crystal & space group & case & method & remark & result \\
\hline
SrLa₇Cu₄Sn₄O₂₄ & Pm, #6 & - & r2SCAN & - & maximum local moment m_max 0.58 μ_B; μ_0M 0.00 T; magnitude of the spin polarization at the Fermi level 0.00 %; magnetic energy difference ΔE = E_other − E_FM (lowest-energy other order) -40 meV per magnetic atom \\
Zr₃AlO & Cmcm, #63 & (010) surface plane & r²SCAN+rVV10 & - & vacuum work function 3.52 eV \\
SrMg₂As₂ & P-3m1, #164 & - & derived from HSE06, and from the study of doping limits (r²SCAN, against HSE06's band edges) & - & width of the Fermi-level window between the doping limits 2.57 eV \\
LaNiRuB2 & I-4m2 & - & r2SCAN & - & shear modulus G 76 GPa; Young's modulus of elasticity 192 GPa \\
BaCdSe₂ & Pnma, #62 & (101) surface plane & r²SCAN+rVV10 & - & γ_surf 0.59 J m-2 \\
Nb₃Tc₂ & P4/mmm, #123 & - & r2SCAN & - & theoretical VBM–CBM gap 0.00 eV \\
AcAu3Zn2 & Cmcm & - & r2SCAN & - & bulk modulus B_0 87 GPa \\
BaInAlSe₄ & P4/nbm, #125 & - & r²SCAN+rVV10 & - & bulk modulus B_0 31 GPa \\
Li4Ag4Au & I4/mmm & (110) surface & RPBE & relaxed again to a volume 9% larger than its try's & ΔE_ads(OH) at the RPBE level -0.90 eV \\
Nb₅Sn & Cmmm, #65 & (110) surface plane & r2SCAN & - & γ_surf 2.14 J m-2 \\
Ba₃Mn₂RuO₉ & R-3m, #166 & (11-20) surface plane, slab: large & the study of adsorption in HSE06+D4 (starting from r²SCAN's structures) & - & E_ads of OH (HSE06+D4) -0.599 eV \\
Pb₃Te₂Se & P-3m1, #164 & - & r²SCAN+rVV10 & - & ΔE_f -0.54 eV atom⁻¹ \\
YCu₃Cr₄O₁₂ & Im-3, #204 & - & r²SCAN+U & - & theoretical direct gap E_g^dir 0.72 eV \\
witherite (BaCO3) & Pnma & - & an optimally tuned hybrid (PBE-based, with a spin-orbit correction) & - & theoretical energy difference ΔE_g between the smallest direct and fundamental band gaps using the optimally tuned (OT) hybrid 0.00 eV \\
UCoGe & Pnma, #62 & - & r2SCAN & - & shear modulus G 52 GPa; Young's modulus of elasticity 134 GPa \\
CsDy5S8 & C2/m & interstitial Se & the study of a defect in DD-RSH-CAM (with r²SCAN+rVV10's lattice and size correction) & 4f levels left out & DD-RSH-CAM donor transition level below the conduction band minimum 2.33 eV; defect acceptor level above the VBM (DD-RSH-CAM) 2.85 eV; distance of the deepest charge transition level from the closer band edge, calculated with DD-RSH-CAM 1.30 eV \\